Computed values

Q: What does PW91 give for Mg2CdZn3O6 (R3) (remark: doubtful: it includes the strain energy of another functional's geometry)?
A: The ΔE_mix vs. P3m1 MgZnO₂ and P3m1 CdZnO₂ is -5.659 meV per atom.